| formula | symmetry | case | method | remark | result |
|---|---|---|---|---|---|
| Ga<sub>6</sub>N<sub>5</sub>P | P3m1 | - | PBE+D3 | - | electronic density of states near the Fermi level (within about 0.4 eV) 0.047 states/eV per atom |
| Pb<sub>3</sub>Ge<sub>7</sub>C<sub>2</sub> | Cm | lattice parameters set to Sn<sub>3</sub>Ge<sub>7</sub>C<sub>2</sub> values | PBEsol | - | electronic density of states near the Fermi level (within about 0.4 eV) 0.281 states/eV per atom |
| V<sub>2</sub>TiRuO<sub>8</sub> | Imm2 | lattice parameters set to HfTiV<sub>2</sub>O<sub>8</sub> values | LDA | - | electronic density of states near the Fermi level (within about 0.4 eV) 0.349 states/eV per atom |
| AlB<sub>2</sub>As<sub>3</sub> | P-6m2 | - | revPBE+D3(BJ) | - | electronic density of states near the Fermi level (within about 0.4 eV) 0.261 states/eV per atom |
| AgCu<sub>3</sub>N | Pm-3m | - | LDA | doubtful | electronic density of states near the Fermi level (within about 0.4 eV) 0.315 states/eV per atom |
| Co<sub>5</sub>CuS<sub>8</sub> | F-43m | - | PBEsol | - | electronic density of states near the Fermi level (within about 0.4 eV) 0.556 states/eV per atom |
| HfNbTi$_{2}$O$_{8}$ | C222 | - | PBE | doubtful: the average over energy may be far from the value at the Fermi level itself, and can even change the other way | electronic density of states near the Fermi level (within about 0.4 eV) 0.347 states/eV per atom; spin polarisation near the Fermi level 49.49 % |
| GeSi<sub>7</sub>C<sub>7</sub>Sn | P3m1 | ε = +1% along [0001], all other strain components zero | r2SCAN | - | electronic density of states near the Fermi level (within about 0.4 eV) 0.129 states/eV per atom |
| MoHfN<sub>2</sub> | P-6 | uniaxial strain ∥ [0001]: +1% | r2SCAN | - | electronic density of states near the Fermi level (within about 0.4 eV) 0.170 states/eV per atom |
| MoTiP | Pmn2<sub>1</sub> | (001) biaxial strain, ε = -1.2% | optB86b-vdW | - | electronic density of states near the Fermi level (within about 0.4 eV) 0.576 states/eV per atom |
| SnMoW<sub>2</sub>S<sub>8</sub> | P-6m2 | - | rev-vdW-DF2 | - | electronic density of states near the Fermi level (within about 0.4 eV) 0.093 states/eV per atom |
| V<sub>5</sub>ZrCN<sub>5</sub> | P3m1 | (0001) biaxial strain, ε = +1% | PBEsol | - | electronic density of states near the Fermi level (within about 0.4 eV) 0.480 states/eV per atom; total energy per atom referenced to zero strain 3.561 meV per atom; average of the two in-plane principal stresses (tension taken as positive) 6.351 GPa |